{"formula": "clean β-Si3N4(0001) slab", "case": "band of the rock of CH3 bonded to N (mixed with the rock of CH3 bonded to C; twist of CH2 bonded to C and N; the highest in wavenumber of 3 such; one mode per cell) at the reacting site after the step Hf(NEtMe)4 → Hf(NEtMe)3* + NEtMe*, in-plane cell area of 1.5 nm²", "xc": "DFT (PBEsol)", "remark": "such values missed their lab check in r2SCAN+rVV10; the product may have lower forms", "harmonic frequency ω [cm⁻¹]": 1197}
{"formula": "α-quartz SiO2", "sg": "P3221", "case": "carbon substitutional on silicon neighboring a carbon substitutional on silicon, charge +1, C1 symmetry, local vibrational mode: the 2nd highest of 5", "xc": "PBEsol at r2SCAN's lattice", "remark": "its lab check passed, but had no case like this", "harmonic frequency ω [cm⁻¹]": 1538}
{"formula": "bare Si(001)-2×1", "case": "band of the antisymmetric Si-H stretch of SiH3 bonded to Ge (2 modes per cell) at the reacting site after the step SiH4(g) → SiH3* + H* (at neighbouring atoms of two dimers in one row (bare Si and bare Ge)), in-plane cell area of 2.4 nm²", "xc": "r2SCAN+rVV10", "remark": "the product may have lower forms", "intensity-weighted mean harmonic frequency [cm⁻¹]": 2226, "fundamental frequency in the Morse oscillator model [cm⁻¹]": 2149, "harmonic wavenumber with deuterium substituted for hydrogen [cm⁻¹]": 1609}
{"formula": "amorphous HfO2 with 6.7 F atoms/nm²", "case": "band of the Hf-F stretch of F bonded to Hf (mixed with the antisymmetric Hf-O stretch of O bonded to three Hf; one mode per cell), in-plane cell area of 1.2 nm²", "xc": "DFT (PBEsol)", "remark": "such values missed their lab check in r2SCAN+rVV10; one small patch, and a learned potential made the glass", "harmonic frequency ω [cm⁻¹]": 639}
{"formula": "otherwise H-covered Ge(110)", "case": "band of the Ge-H stretch of GeH bonded to three Ge (one mode per cell) at the reacting site before the step GeH4(g) → GeH3* + H* (at two bonded surface atoms (bare Ge and bare Ge)), 1.4 nm² cell", "xc": "r2SCAN+rVV10", "harmonic frequency ω [cm⁻¹]": 2020, "fundamental frequency in the Morse oscillator model [cm⁻¹]": 1939, "harmonic wavenumber with deuterium substituted for hydrogen [cm⁻¹]": 1438}
{"formula": "hydroxyl-terminated α-Al2O3(0001) (15.3 μ-OH/nm²)", "case": "band of the bend of OH bonded to two Al (the lower in wavenumber of 2 such; 2 modes per cell) at the reacting site before the step O-H* + Hf(OMe)4 → O-Hf(OMe)3* + MeOH, in-plane cell area of 1.4 nm²", "xc": "rev-vdW-DF2", "remark": "such values missed their lab check in r2SCAN+rVV10; less sure, as it couples to atoms that were held", "intensity-weighted mean harmonic frequency [cm⁻¹]": 772}
{"formula": "4H-SiC", "case": "antisite carbon on the silicon sublattice neighboring a magnesium substitutional on silicon, 4H polytype, charge 0, C1 but nearly Cs symmetry, local vibrational mode: the highest of 4, mainly a stretch of C-C", "xc": "HSE06 at r2SCAN's lattice", "remark": "the ground state's spin is unsure", "harmonic frequency ω [cm⁻¹]": 1272}